Simulation summary

crystal & space group & functional & remark & bulk elastic modulus [GPa] \\
\hline
InPd$_3$Ca$_2$ & R$\bar{3}$m & HSE & - & 80 \\
Zn$_3$AsI$_3$ & Pm & GGA-PBEsol & - & 26 \\
Ti3STe5 & P3m1 & r²SCAN+rVV10 & - & 31 \\
Bi$_2$HgF$_8$ & C2/m & GGA-PBEsol & - & 36 \\
RhSi$_2$ & Fm$\bar{3}$m & vdW-DF2 & - & 115 \\
Pt$_2$Sn$_3$S$_8$Se$_2$ & P3m1 & PET-OMat-S+D3(BJ) (machine-learned potential) & - & 43 \\
TlLi$_2$Cl$_3$ & Immm & GGA-PBEsol & - & 29 \\
Zr3FeRh2 & P4/mmm & SevenNet-0 (machine-learned potential) & doubtful: it relaxed to a cell whose proportions differ from the given one's by over 8% & 160 \\